First-principles data

- BaCuSO6 in P312: WC (remark: doubtful: the smearing may have much effect on the result) density of states within about 0.2 eV of the Fermi energy 0.689 states/eV per atom, largest single-site spin moment (m_max) 0.000 μ_B
- ordered Mg0.25Hg0.25Zn0.5S in I-42m, no. 121: DFT (r2SCAN) hole effective mass m_h* harmonically averaged over directions 0.464 m_0